formula & symmetry & functional & high-frequency dielectric constant ε∞ (r2SCAN) \\
\hline
pyrite-type PtP2 & Pa-3 & r2SCAN meta-GGA & 16.41 \\
Ag2 Ge1 S3 & Cmc2₁ & r2SCAN meta-GGA & 7.18 \\
Ba1 Sn1 Te4 Tl2 & I-42m & r2SCAN meta-GGA & 10.89 \\
Lu1 N3 Zn3 & P6₃/mmc & r2SCAN meta-GGA & 7.63 \\
Mg(ClO₄)₂·4H₂O & C2/m & r2SCAN meta-GGA & 2.25 \\
Be1 Mg1 N4 Si2 & Pmn2₁ & r2SCAN meta-GGA & 4.19 \\
Ba1 Li1 Sb1 & P6₃/mmc & r2SCAN meta-GGA & 8.53 \\
Cl4 Se1 Tl2 & P4/mmm & r2SCAN meta-GGA & 4.00 \\